Relaxed structures from a DFT study of Mo on Si's site at the C core of the basal 90° Shockley partial in SiC (P63mc)

They can include metastable forms and reference structures, such as a clean host or a free molecule. Learned potentials proposed many of the starting structures, and made any amorphous part.

The defect in the dipole's cell (C448MoSi447, charge +1, net moment 1 μB), relaxed in r2SCAN:
896
Lattice="19.5304 -20.1947 -1.4829 17.7455 20.1947 1.5496 0 0 12.3107" pbc="T T T"
C 7.034 -2.959 -0.062
Si 5.346 -2.251 -0.087
C 19.105 -17.97 -0.031
Si 20.9 -17.344 -0.03
C 20.984 -15.451 -0.007
C 15.689 -15.426 -0.013
Si 17.462 -14.803 -0.006
Si 22.774 -14.824 0.001
C 17.5 -12.91 0.015
C 22.815 -12.92 0.025
Si 15.736 -12.28 0.015
Si 21.04 -12.286 0.023
Si 26.386 -12.306 0.046
C 10.428 -10.419 0.025
C 15.737 -10.4 0.033
C 21.052 -10.391 0.041
Si 13.964 -9.785 0.033
Si 19.272 -9.761 0.041
Si 24.618 -9.744 0.05
C 8.648 -7.955 0.009
Si 10.422 -7.369 0.038
C 31.814 -5.315 0.028
Si 6.943 -4.849 -0.022
Si 28.179 -4.573 0.036
C 33.738 -2.811 -0.005
C 28.169 -2.6 0.002
Si 31.968 -2.149 -0.021
C 26.398 -10.392 0.052
C 13.942 -7.906 0.051
C 19.25 -7.865 0.06
C 24.615 -7.828 0.065
C 29.973 -7.821 0.052
Si 15.699 -7.266 0.058
Si 21.022 -7.231 0.066
Si 26.399 -7.174 0.066
C 10.416 -5.516 0.06
C 15.647 -5.382 0.08
C 20.968 -5.339 0.086
C 26.383 -5.254 0.081
Si 12.15 -4.842 0.077
Si 17.395 -4.732 0.087
Si 22.737 -4.692 0.094
C 12.101 -2.956 0.114
C 17.279 -2.838 0.109
C 22.619 -2.799 0.124
Si 10.34 -2.484 0.121
Si 15.488 -2.226 0.115
Si 20.793 -2.188 0.116
Si 26.224 -2.075 0.132
C 15.263 -0.338 0.135
C 20.573 -0.305 0.136
Si 18.769 0.321 0.123
Si 13.442 0.271 0.166
Si 24.045 0.369 0.194
C 9.973 -0.642 0.329
C 25.839 -0.22 0.3
C 8.413 -0.533 1.177
C 29.622 -0.195 1.303
C 2.939 -0.317 1.418
Si 4.761 0.299 1.377
Si 31.412 0.385 1.426
C 4.94 2.187 1.438
Si 6.771 2.777 1.446
Si 18.244 -17.333 1.51
C 23.657 -15.47 1.536
C 18.329 -15.442 1.53
Si 14.833 -14.779 1.529
Si 20.109 -14.812 1.535
Si 7.767 -7.358 1.542
C 7.784 -5.497 1.528
C 4.444 -2.873 1.458
C 31 -2.758 1.531
Si 7.914 -2.394 1.471
Si 2.716 -2.214 1.458
Si 34.671 -2.185 1.528
Si 29.209 -2.05 1.501
C 34.883 -0.292 1.491
Si 36.685 0.333 1.504
C 31.587 2.273 1.499
Si 33.36 2.88 1.513
Si 28.166 3.018 1.526
C 6.821 4.68 1.498
C 28.178 4.867 1.541
Si 29.948 5.448 1.54
C 12.206 9.782 1.55
Si 10.429 10.444 1.543
C 15.801 12.311 1.531
C 21.102 12.285 1.538
Si 17.585 12.932 1.53
Si 22.874 12.887 1.54
Si 12.242 12.978 1.529
C 17.647 14.825 1.509
C 22.916 14.769 1.519
Si 14.1 15.486 1.505
Si 19.436 15.452 1.506
C 19.559 17.35 1.477
Si 17.813 17.996 1.475
C 14.857 -12.897 1.551
C 20.151 -12.914 1.557
C 25.488 -12.942 1.578
Si 13.091 -12.277 1.552
Si 18.383 -12.284 1.557
Si 23.71 -12.292 1.569
C 13.088 -10.409 1.568
C 18.389 -10.396 1.576
C 23.725 -10.388 1.585
Si 11.313 -9.814 1.567
Si 16.614 -9.769 1.576
Si 21.941 -9.754 1.584
Si 27.29 -9.742 1.595
C 11.302 -7.95 1.579
C 16.589 -7.879 1.595
C 21.928 -7.85 1.601
C 27.296 -7.816 1.602
Si 13.056 -7.308 1.593
Si 18.353 -7.246 1.601
Si 23.706 -7.208 1.607
Si 29.08 -7.167 1.59
C 13.022 -5.432 1.619
C 18.295 -5.357 1.623
C 23.664 -5.309 1.627
C 29.093 -5.234 1.577
Si 9.547 -4.936 1.604
Si 14.76 -4.766 1.624
Si 20.054 -4.715 1.629
Si 30.925 -4.658 1.564
Si 25.445 -4.644 1.63
C 10.462 2.196 1.609
C 15.934 2.199 1.642
C 21.247 2.228 1.643
C 26.429 2.388 1.638
Si 12.318 2.788 1.634
Si 17.701 2.837 1.635
Si 22.986 2.875 1.644
C 12.234 4.683 1.596
C 17.612 4.725 1.608
C 22.919 4.759 1.61
Si 8.621 5.306 1.553
Si 14.025 5.339 1.597
Si 19.379 5.364 1.606
Si 24.663 5.429 1.596
C 8.635 7.229 1.553
C 13.991 7.243 1.576
C 19.338 7.257 1.583
C 24.642 7.299 1.579
C 29.954 7.317 1.56
Si 12.205 7.872 1.567
Si 17.558 7.88 1.578
Si 22.868 7.892 1.58
Si 28.179 7.916 1.563
C 17.55 9.771 1.558
C 22.856 9.765 1.565
Si 15.777 10.409 1.551
Si 21.089 10.396 1.558
Si 26.397 10.374 1.568
C 9.574 -3.098 1.66
C 14.66 -2.876 1.651
C 19.932 -2.822 1.652
C 25.35 -2.745 1.668
Si 12.884 -2.292 1.666
Si 18.126 -2.204 1.651
Si 23.486 -2.157 1.667
C 12.581 -0.425 1.701
C 17.915 -0.318 1.664
C 23.216 -0.279 1.719
Si 16.103 0.307 1.669
Si 21.417 0.337 1.679
Si 26.623 0.543 1.882
Mo 10.538 0.2 1.972
Si 7.446 0.22 2.824
Si 28.833 0.547 2.807
C 5.609 -0.359 2.894
C 19.104 -17.971 3.047
Si 20.899 -17.345 3.049
C 7.015 -2.983 3.005
Si 5.331 -2.26 2.987
C 32.239 -0.263 2.979
Si 2.073 0.322 2.966
Si 34.037 0.349 3.024
C 7.672 2.109 2.989
C 2.242 2.213 2.988
C 29.008 2.393 3.043
Si 4.051 2.83 2.986
Si 30.767 2.941 3.046
Si 5.926 5.339 3.038
C 14.977 14.842 3.047
C 20.292 14.808 3.05
Si 22.072 15.421 3.048
Si 16.779 15.466 3.044
C 16.898 17.363 3.019
C 20.984 -15.452 3.071
C 15.689 -15.427 3.065
Si 17.462 -14.803 3.072
Si 22.774 -14.824 3.079
C 17.5 -12.91 3.092
C 22.814 -12.92 3.103
Si 15.736 -12.28 3.093
Si 21.04 -12.286 3.101
Si 26.386 -12.307 3.125
C 10.428 -10.419 3.103
C 15.736 -10.4 3.111
C 21.052 -10.391 3.119
C 26.398 -10.393 3.13
Si 13.964 -9.785 3.112
Si 19.272 -9.761 3.119
Si 24.618 -9.744 3.128
C 8.648 -7.955 3.087
C 13.942 -7.905 3.13
C 19.25 -7.865 3.137
C 24.615 -7.829 3.142
C 29.973 -7.822 3.129
Si 10.421 -7.367 3.118
Si 15.698 -7.265 3.138
Si 21.022 -7.231 3.143
Si 26.399 -7.174 3.144
C 10.413 -5.513 3.143
C 31.814 -5.315 3.106
Si 6.935 -4.862 3.052
Si 28.179 -4.573 3.114
C 33.738 -2.811 3.072
C 28.169 -2.6 3.079
Si 31.969 -2.149 3.056
C 34.206 2.238 3.05
C 9.52 4.649 3.119
C 14.931 4.707 3.143
C 20.273 4.736 3.149
C 25.544 4.83 3.136
C 30.812 4.814 3.073
Si 11.321 5.308 3.13
Si 16.709 5.353 3.142
Si 22.029 5.38 3.145
Si 27.3 5.463 3.091
C 11.309 7.226 3.108
C 16.669 7.251 3.119
C 21.994 7.266 3.123
C 27.294 7.324 3.101
Si 9.529 7.874 3.094
Si 14.885 7.876 3.113
Si 20.219 7.882 3.119
Si 25.519 7.909 3.114
C 9.536 9.793 3.083
C 14.882 9.774 3.093
C 20.207 9.767 3.1
C 25.51 9.771 3.108
Si 13.105 10.421 3.086
Si 18.438 10.404 3.093
Si 23.737 10.383 3.101
C 13.127 12.331 3.07
C 18.459 12.3 3.072
C 23.74 12.258 3.083
Si 14.921 12.946 3.067
Si 20.235 12.918 3.072
C 15.645 -5.381 3.161
C 20.967 -5.339 3.164
C 26.383 -5.254 3.158
Si 12.142 -4.831 3.162
Si 17.393 -4.731 3.165
Si 22.737 -4.692 3.172
C 12.082 -2.937 3.206
C 17.274 -2.837 3.187
C 22.619 -2.799 3.201
Si 10.316 -2.437 3.236
Si 15.479 -2.227 3.193
Si 20.792 -2.188 3.194
Si 26.224 -2.075 3.209
C 15.233 -0.339 3.212
C 20.572 -0.304 3.213
Si 18.767 0.322 3.2
C 13.231 2.164 3.185
C 18.602 2.214 3.178
C 23.865 2.259 3.189
Si 9.516 2.735 3.157
Si 15.017 2.816 3.174
Si 20.356 2.85 3.177
Si 25.569 2.968 3.175
Si 13.394 0.267 3.255
Si 24.046 0.369 3.271
C 25.84 -0.22 3.378
C 9.725 -0.591 3.688
C 8.241 -0.591 4.248
C 29.622 -0.195 4.381
C 4.438 -2.877 4.536
Si 2.711 -2.216 4.537
C 2.928 -0.319 4.499
Si 4.744 0.295 4.466
Si 31.413 0.385 4.504
C 4.931 2.184 4.52
Si 6.761 2.776 4.538
C 18.01 19.891 4.525
Si 18.245 -17.334 4.588
C 23.655 -15.47 4.615
C 18.329 -15.443 4.607
Si 14.833 -14.78 4.607
Si 20.109 -14.812 4.613
C 14.857 -12.897 4.628
C 20.151 -12.914 4.635
Si 13.091 -12.277 4.63
Si 18.382 -12.285 4.635
Si 23.71 -12.292 4.647
C 13.088 -10.41 4.646
Si 11.313 -9.813 4.645
Si 7.766 -7.358 4.621
C 7.778 -5.498 4.607
Si 30.925 -4.658 4.642
C 31 -2.758 4.608
Si 7.86 -2.424 4.554
Si 34.671 -2.185 4.605
Si 29.209 -2.05 4.578
C 34.883 -0.292 4.569
Si 36.685 0.333 4.582
C 31.587 2.273 4.577
Si 33.36 2.88 4.591
Si 28.166 3.018 4.603
C 6.816 4.68 4.577
C 28.178 4.867 4.619
Si 8.619 5.302 4.644
Si 29.948 5.448 4.617
C 8.634 7.227 4.633
C 29.954 7.317 4.638
Si 12.204 7.87 4.646
Si 28.179 7.917 4.641
C 12.206 9.781 4.628
C 17.55 9.771 4.635
C 22.856 9.765 4.642
Si 10.43 10.444 4.621
Si 15.777 10.409 4.629
Si 21.088 10.395 4.636
Si 26.397 10.375 4.646
C 15.801 12.311 4.609
C 21.1 12.283 4.615
Si 17.585 12.932 4.607
Si 22.871 12.883 4.617
Si 12.243 12.978 4.606
C 17.646 14.825 4.586
C 22.91 14.763 4.595
Si 14.1 15.486 4.582
Si 19.436 15.451 4.583
C 19.558 17.35 4.553
Si 17.812 17.995 4.552
C 25.487 -12.942 4.656
C 18.389 -10.396 4.653
C 23.725 -10.388 4.662
Si 16.614 -9.769 4.654
Si 21.941 -9.754 4.662
Si 27.291 -9.742 4.672
C 11.303 -7.95 4.656
C 16.589 -7.879 4.673
C 21.928 -7.85 4.679
C 27.296 -7.816 4.679
Si 13.055 -7.306 4.67
Si 18.353 -7.245 4.679
Si 23.706 -7.208 4.684
Si 29.08 -7.166 4.667
C 13.019 -5.429 4.696
C 18.295 -5.357 4.7
C 23.665 -5.309 4.704
C 29.093 -5.234 4.655
Si 9.542 -4.931 4.685
Si 14.753 -4.758 4.703
Si 20.054 -4.715 4.707
Si 25.445 -4.644 4.708
C 14.647 -2.862 4.732
C 19.931 -2.821 4.729
C 25.35 -2.745 4.745
Si 18.124 -2.203 4.727
Si 23.486 -2.157 4.745
C 17.91 -0.318 4.737
Si 16.095 0.307 4.746
C 10.504 2.091 4.72
C 15.931 2.199 4.717
C 21.247 2.229 4.72
C 26.429 2.388 4.716
Si 12.303 2.776 4.719
Si 17.699 2.836 4.711
Si 22.986 2.875 4.721
C 12.234 4.674 4.675
C 17.611 4.724 4.685
C 22.919 4.759 4.688
Si 14.021 5.335 4.677
Si 19.378 5.364 4.683
Si 24.663 5.429 4.674
C 13.99 7.241 4.654
C 19.338 7.257 4.661
C 24.642 7.299 4.656
Si 17.558 7.88 4.655
Si 22.868 7.892 4.658
C 9.546 -3.091 4.752
Si 12.865 -2.268 4.755
C 12.548 -0.382 4.83
C 23.216 -0.279 4.796
Si 21.417 0.338 4.755
Si 10.691 0.195 5.023
Si 26.623 0.543 4.96
Si 7.451 0.201 5.868
Si 28.833 0.547 5.884
C 5.602 -0.364 5.978
Si 2.07 0.321 6.048
C 19.104 -17.971 6.126
Si 20.899 -17.345 6.128
C 20.983 -15.452 6.149
C 15.689 -15.427 6.142
Si 17.462 -14.803 6.149
Si 6.928 -4.867 6.136
C 6.998 -2.996 6.097
Si 5.322 -2.26 6.071
Si 31.969 -2.149 6.134
C 32.24 -0.263 6.057
Si 34.038 0.348 6.103
C 7.675 2.101 6.058
C 2.239 2.212 6.067
C 34.207 2.238 6.128
C 29.008 2.393 6.12
Si 4.048 2.829 6.067
Si 30.767 2.941 6.123
Si 5.924 5.339 6.118
C 13.127 12.331 6.148
C 18.458 12.299 6.15
Si 14.921 12.946 6.144
Si 20.233 12.916 6.15
C 14.977 14.842 6.125
C 20.29 14.807 6.128
Si 22.069 15.417 6.127
Si 16.779 15.465 6.122
C 16.898 17.363 6.097
Si 22.773 -14.824 6.157
C 17.5 -12.91 6.17
C 22.814 -12.92 6.181
Si 15.736 -12.28 6.171
Si 21.04 -12.286 6.178
Si 26.387 -12.308 6.202
C 10.428 -10.42 6.18
C 15.736 -10.4 6.189
C 21.052 -10.391 6.196
C 26.399 -10.393 6.208
Si 13.964 -9.785 6.189
Si 19.272 -9.761 6.196
Si 24.618 -9.744 6.205
C 8.648 -7.955 6.165
C 13.942 -7.905 6.206
C 19.251 -7.865 6.215
C 24.615 -7.829 6.22
C 29.974 -7.821 6.207
Si 10.421 -7.366 6.195
Si 15.698 -7.264 6.214
Si 21.022 -7.231 6.221
Si 26.399 -7.174 6.221
C 10.413 -5.514 6.219
C 15.645 -5.378 6.237
C 20.968 -5.339 6.241
C 26.383 -5.254 6.236
C 31.814 -5.315 6.183
Si 12.14 -4.826 6.239
Si 17.393 -4.73 6.242
Si 22.737 -4.692 6.249
Si 28.179 -4.573 6.192
C 33.739 -2.811 6.151
C 28.169 -2.6 6.157
Si 9.534 2.699 6.221
C 9.524 4.629 6.193
C 14.933 4.71 6.221
C 20.273 4.736 6.227
C 25.544 4.83 6.214
C 30.812 4.814 6.151
Si 11.319 5.302 6.207
Si 16.709 5.354 6.219
Si 22.029 5.38 6.222
Si 27.3 5.463 6.169
C 11.309 7.223 6.185
C 16.67 7.252 6.197
C 21.994 7.266 6.2
C 27.294 7.324 6.178
Si 9.53 7.874 6.172
Si 14.885 7.875 6.19
Si 20.219 7.882 6.196
Si 25.519 7.909 6.191
C 9.537 9.793 6.16
C 14.882 9.773 6.17
C 20.207 9.766 6.177
C 25.51 9.77 6.186
Si 13.106 10.42 6.164
Si 18.438 10.403 6.171
Si 23.737 10.382 6.179
C 23.739 12.257 6.161
C 12.079 -2.937 6.283
C 17.275 -2.837 6.264
C 22.619 -2.799 6.278
Si 10.317 -2.412 6.319
Si 15.482 -2.223 6.272
Si 20.792 -2.188 6.271
Si 26.224 -2.075 6.287
C 15.246 -0.336 6.294
C 20.572 -0.304 6.288
Si 13.423 0.278 6.339
Si 18.766 0.322 6.275
Si 24.045 0.369 6.349
C 13.241 2.17 6.266
C 18.602 2.214 6.254
C 23.865 2.259 6.267
Si 15.019 2.819 6.253
Si 20.356 2.85 6.253
Si 25.569 2.968 6.252
C 25.84 -0.22 6.455
C 9.879 -0.578 6.637
C 8.304 -0.563 7.279
C 29.622 -0.195 7.458
Si 4.749 0.294 7.542
C 4.434 -2.878 7.619
Si 7.886 -2.4 7.613
Si 2.71 -2.215 7.617
C 2.93 -0.319 7.58
C 34.883 -0.292 7.648
Si 31.412 0.385 7.581
C 4.935 2.184 7.596
Si 6.77 2.773 7.605
C 19.557 17.349 7.633
Si 17.811 17.995 7.631
C 18.008 19.891 7.605
Si 18.244 -17.333 7.666
C 23.656 -15.47 7.692
C 18.328 -15.442 7.685
Si 14.833 -14.78 7.685
Si 20.109 -14.812 7.691
C 14.857 -12.897 7.706
C 20.151 -12.913 7.713
C 25.487 -12.941 7.733
Si 13.091 -12.277 7.707
Si 18.382 -12.284 7.713
Si 23.71 -12.291 7.724
C 13.088 -10.41 7.723
C 18.389 -10.395 7.731
C 23.725 -10.387 7.74
Si 11.314 -9.814 7.722
Si 16.614 -9.768 7.731
Si 21.941 -9.753 7.739
Si 27.29 -9.741 7.749
C 11.304 -7.952 7.732
C 16.589 -7.878 7.75
Si 7.766 -7.359 7.699
Si 13.056 -7.306 7.746
Si 29.08 -7.166 7.745
C 7.779 -5.501 7.685
C 29.093 -5.233 7.732
Si 30.925 -4.658 7.719
C 31 -2.758 7.686
Si 34.671 -2.185 7.684
Si 29.209 -2.05 7.656
Si 36.686 0.333 7.662
C 31.587 2.273 7.654
Si 33.36 2.88 7.669
Si 28.165 3.018 7.681
C 6.818 4.68 7.654
C 28.178 4.867 7.697
Si 8.623 5.296 7.714
Si 29.948 5.447 7.695
C 8.635 7.224 7.708
C 13.991 7.241 7.732
C 19.338 7.257 7.738
C 24.642 7.299 7.734
C 29.954 7.317 7.715
Si 12.204 7.87 7.722
Si 17.559 7.88 7.733
Si 22.868 7.892 7.736
Si 28.179 7.916 7.719
C 12.206 9.781 7.705
C 17.55 9.771 7.713
C 22.855 9.764 7.72
Si 10.43 10.445 7.698
Si 15.777 10.409 7.706
Si 21.087 10.394 7.713
Si 26.397 10.374 7.724
C 15.8 12.31 7.686
C 21.098 12.281 7.693
Si 17.584 12.931 7.685
Si 22.869 12.881 7.696
Si 12.243 12.978 7.684
C 17.645 14.824 7.665
C 22.905 14.758 7.675
Si 14.1 15.486 7.66
Si 19.435 15.45 7.662
C 21.928 -7.85 7.757
C 27.296 -7.815 7.757
Si 18.353 -7.245 7.756
Si 23.706 -7.208 7.762
C 13.021 -5.43 7.771
C 18.295 -5.357 7.777
C 23.665 -5.309 7.782
Si 9.542 -4.928 7.759
Si 14.755 -4.758 7.78
Si 20.055 -4.715 7.784
Si 25.445 -4.644 7.786
C 9.555 -3.095 7.823
C 14.652 -2.863 7.809
C 19.933 -2.822 7.806
C 25.35 -2.745 7.823
Si 12.872 -2.265 7.828
Si 18.127 -2.203 7.804
Si 23.486 -2.157 7.822
C 17.918 -0.318 7.815
Si 16.109 0.308 7.823
Si 21.416 0.337 7.832
C 10.509 2.087 7.8
C 15.936 2.201 7.795
C 21.246 2.228 7.798
C 26.429 2.388 7.793
Si 12.305 2.775 7.795
Si 17.701 2.837 7.789
Si 22.986 2.875 7.799
C 12.236 4.675 7.754
C 17.613 4.726 7.763
C 22.919 4.76 7.765
Si 14.021 5.335 7.754
Si 19.379 5.365 7.761
Si 24.662 5.429 7.752
C 12.578 -0.379 7.906
C 23.216 -0.279 7.873
Si 26.622 0.543 8.037
Si 10.711 0.189 8.052
Si 7.493 0.209 8.923
C 5.627 -0.359 9.047
Si 28.833 0.547 8.962
Si 5.334 -2.254 9.143
C 32.239 -0.263 9.134
Si 2.077 0.321 9.128
C 7.686 2.108 9.132
C 2.242 2.213 9.146
Si 4.052 2.829 9.142
C 19.104 -17.97 9.203
Si 20.9 -17.344 9.204
C 20.984 -15.451 9.227
C 15.689 -15.426 9.22
Si 17.462 -14.803 9.227
Si 22.774 -14.824 9.234
C 17.5 -12.91 9.248
Si 15.736 -12.28 9.248
C 8.648 -7.956 9.243
Si 6.934 -4.857 9.209
C 7.013 -2.979 9.165
C 33.738 -2.811 9.228
C 28.169 -2.6 9.235
Si 31.969 -2.149 9.212
Si 34.037 0.349 9.18
C 34.206 2.238 9.206
C 29.008 2.393 9.198
Si 30.767 2.941 9.201
C 30.812 4.814 9.229
Si 5.925 5.339 9.192
Si 27.299 5.463 9.247
Si 9.53 7.876 9.246
C 9.537 9.795 9.237
C 14.882 9.774 9.248
Si 13.106 10.421 9.241
Si 18.438 10.403 9.248
C 13.127 12.331 9.225
C 18.457 12.299 9.228
C 23.739 12.256 9.239
Si 14.921 12.946 9.222
Si 20.233 12.916 9.227
C 14.978 14.842 9.203
C 20.289 14.806 9.206
Si 22.067 15.418 9.206
Si 16.78 15.466 9.2
C 16.899 17.363 9.176
C 22.814 -12.92 9.258
Si 21.04 -12.286 9.256
Si 26.386 -12.305 9.278
C 10.428 -10.42 9.258
C 15.737 -10.4 9.266
C 21.052 -10.391 9.274
C 26.398 -10.391 9.285
Si 13.964 -9.785 9.266
Si 19.272 -9.761 9.274
Si 24.617 -9.743 9.283
C 13.943 -7.906 9.282
C 19.25 -7.865 9.292
C 24.615 -7.828 9.298
C 29.973 -7.821 9.285
Si 10.422 -7.369 9.27
Si 15.698 -7.264 9.291
Si 21.022 -7.231 9.298
Si 26.399 -7.174 9.299
C 10.416 -5.519 9.291
C 15.647 -5.379 9.313
C 20.968 -5.339 9.319
C 26.383 -5.254 9.313
C 31.814 -5.315 9.261
Si 12.143 -4.83 9.312
Si 17.395 -4.731 9.319
Si 22.737 -4.692 9.327
Si 28.179 -4.573 9.269
C 17.28 -2.838 9.341
Si 15.489 -2.223 9.347
Si 20.793 -2.188 9.349
C 13.247 2.172 9.344
C 18.603 2.214 9.332
C 23.865 2.259 9.344
Si 9.542 2.704 9.285
Si 15.023 2.822 9.33
Si 20.356 2.85 9.332
Si 25.569 2.968 9.33
C 9.526 4.634 9.269
C 14.935 4.712 9.299
C 20.274 4.737 9.304
C 25.544 4.83 9.291
Si 11.32 5.305 9.282
Si 16.711 5.355 9.297
Si 22.03 5.38 9.3
C 11.309 7.225 9.263
C 16.671 7.253 9.275
C 21.994 7.266 9.278
C 27.294 7.324 9.256
Si 14.886 7.876 9.267
Si 20.219 7.882 9.274
Si 25.519 7.909 9.269
C 20.207 9.766 9.255
C 25.51 9.77 9.263
Si 23.737 10.382 9.257
C 12.088 -2.942 9.355
C 22.619 -2.799 9.356
Si 10.327 -2.417 9.38
Si 26.224 -2.075 9.365
C 15.262 -0.336 9.37
C 20.574 -0.305 9.367
Si 13.447 0.28 9.406
Si 18.771 0.322 9.354
Si 24.045 0.369 9.427
C 25.839 -0.22 9.533
C 9.906 -0.579 9.679
C 8.33 -0.552 10.353
C 29.622 -0.195 10.536
Si 4.78 0.295 10.618
Si 18.244 -17.333 10.743
C 4.447 -2.872 10.697
Si 7.899 -2.39 10.683
Si 2.719 -2.214 10.695
Si 29.209 -2.05 10.734
C 2.949 -0.318 10.66
C 34.883 -0.292 10.725
Si 36.685 0.333 10.739
Si 31.412 0.385 10.659
C 4.942 2.185 10.673
C 31.587 2.273 10.732
Si 6.774 2.777 10.674
Si 33.36 2.88 10.747
C 6.819 4.683 10.729
C 17.646 14.825 10.743
Si 14.1 15.486 10.738
Si 19.436 15.451 10.741
C 19.559 17.35 10.714
Si 17.813 17.995 10.711
C 18.013 19.891 10.685
C 23.657 -15.469 10.769
C 18.329 -15.442 10.763
Si 14.833 -14.779 10.762
Si 20.109 -14.812 10.768
C 14.857 -12.897 10.784
C 20.151 -12.913 10.79
C 25.488 -12.941 10.811
Si 13.091 -12.277 10.785
Si 18.383 -12.284 10.79
Si 23.711 -12.291 10.802
C 13.088 -10.41 10.801
C 18.389 -10.396 10.809
C 23.725 -10.387 10.818
Si 11.314 -9.814 10.8
Si 16.614 -9.769 10.809
Si 21.941 -9.754 10.817
Si 27.29 -9.741 10.827
C 11.303 -7.951 10.81
C 16.589 -7.879 10.827
C 21.928 -7.85 10.834
C 27.296 -7.815 10.835
Si 7.765 -7.357 10.776
Si 13.057 -7.309 10.823
Si 18.353 -7.246 10.834
Si 23.706 -7.208 10.84
Si 29.08 -7.166 10.823
C 7.779 -5.498 10.762
C 13.024 -5.435 10.845
C 29.093 -5.233 10.81
Si 9.543 -4.94 10.827
Si 30.925 -4.658 10.797
C 31 -2.758 10.764
Si 34.671 -2.185 10.761
Si 28.165 3.018 10.759
C 12.238 4.679 10.83
C 17.614 4.726 10.841
C 22.919 4.759 10.843
C 28.178 4.867 10.774
Si 8.62 5.311 10.781
Si 14.024 5.338 10.831
Si 19.379 5.365 10.839
Si 24.662 5.429 10.829
Si 29.948 5.447 10.773
C 8.633 7.233 10.782
C 13.992 7.243 10.809
C 19.338 7.257 10.816
C 24.642 7.299 10.812
C 29.954 7.317 10.793
Si 12.205 7.872 10.799
Si 17.559 7.881 10.811
Si 22.868 7.892 10.813
Si 28.179 7.916 10.796
C 12.207 9.783 10.782
C 17.55 9.771 10.791
C 22.855 9.765 10.798
Si 10.43 10.445 10.775
Si 15.777 10.409 10.784
Si 21.088 10.395 10.791
Si 26.397 10.374 10.801
C 15.801 12.311 10.764
C 21.1 12.283 10.77
Si 17.585 12.932 10.763
Si 22.871 12.884 10.773
Si 12.243 12.978 10.762
C 22.909 14.763 10.752
C 18.296 -5.357 10.855
C 23.664 -5.309 10.86
Si 14.758 -4.761 10.856
Si 20.055 -4.715 10.862
Si 25.445 -4.644 10.863
C 9.559 -3.111 10.88
C 14.659 -2.866 10.883
C 19.934 -2.822 10.885
C 25.35 -2.745 10.901
Si 12.882 -2.272 10.896
Si 18.129 -2.204 10.882
Si 23.486 -2.157 10.9
C 17.922 -0.318 10.894
Si 16.115 0.308 10.901
Si 21.417 0.337 10.911
C 10.514 2.095 10.871
C 15.937 2.201 10.874
C 21.246 2.228 10.876
C 26.429 2.388 10.871
Si 12.311 2.782 10.868
Si 17.702 2.838 10.867
Si 22.986 2.875 10.877
C 12.602 -0.382 10.964
C 23.216 -0.279 10.952
Si 10.769 0.203 11.064
Si 26.622 0.543 11.115
Si 7.547 0.228 12.01
Si 28.832 0.547 12.04
C 5.667 -0.356 12.138
C 32.239 -0.263 12.212
Si 2.076 0.323 12.2
C 7.692 2.12 12.209
C 2.243 2.214 12.221
Si 4.053 2.831 12.217
Si 34.037 0.349 12.258
C 34.206 2.238 12.283
C 29.008 2.393 12.276
Si 9.527 2.75 12.334
Si 30.767 2.941 12.279
C 9.521 4.661 12.331
C 30.812 4.814 12.306
Si 5.927 5.339 12.269
Si 27.3 5.463 12.324
C 11.311 7.23 12.34
C 27.294 7.324 12.334
Si 9.53 7.876 12.324
Si 14.886 7.877 12.345
Si 25.519 7.909 12.347
C 9.536 9.795 12.315
C 14.882 9.774 12.326
C 20.207 9.767 12.333
C 25.51 9.77 12.341
Si 13.105 10.421 12.319
Si 18.438 10.404 12.326
Si 23.737 10.382 12.334
C 13.127 12.331 12.303
C 18.459 12.3 12.306
C 23.739 12.257 12.317
Si 14.921 12.946 12.3
Si 20.235 12.918 12.305
C 14.977 14.842 12.281
C 20.293 14.809 12.284
Si 22.073 15.422 12.283
Si 16.779 15.466 12.278
C 16.898 17.363 12.253
C 13.243 2.168 12.422
C 18.603 2.214 12.411
C 23.865 2.259 12.422
Si 15.023 2.82 12.408
Si 20.356 2.85 12.41
Si 25.569 2.968 12.408
C 14.934 4.711 12.376
C 20.274 4.736 12.382
C 25.544 4.83 12.369
Si 11.32 5.314 12.355
Si 16.711 5.355 12.374
Si 22.03 5.38 12.378
C 16.67 7.252 12.352
C 21.994 7.266 12.356
Si 20.219 7.883 12.352
C 18.012 19.892 13.759
